According to hybrid DFT (HSE06), NaHIBr in Cm has a calculated energy gap of 4.73 eV.